Computed values

Compound; Symmetry; Case; Theory; Result
FeCdIn₈; C222; -; PBEsol; ΔEf 0.1 eV/atom
In₅Bi₃; I4/mcm; P = 2 GPa; r2SCAN; change in cell volume -4.074 %